At the HSE06 level, KC3ON4H [P21/c] shows a theoretical direct band gap of 3.96 eV.